Task: estimate the HSE06 result for extra O atom at an interstitial site near the amorphous HfO2/amorphous Al2O3 interface (a-Al2O3 side, 4.9 Å from interface 1, nearest neighbors 2 Al and 1 O (q = 0), 3 Al (q = -2)) (remark: one site in one model; a metastable level; the defect moves or rebonds away from this site; not converged with the cell's size; its depth differs with its charge; this method missed its lab check).
Answer: transition level above valence band of amorphous HfO2 (0/-1) 2.39 eV, transition level below conduction band of amorphous HfO2 (0/-1) 3.16 eV, transition level above valence band of amorphous Al2O3 (0/-1) 2.36 eV, transition level below conduction band of amorphous Al2O3 (0/-1) 3.08 eV, transition level above valence band of amorphous HfO2 (-1/-2) 1.86 eV and transition level below conduction band of amorphous HfO2 (-1/-2) 3.69 eV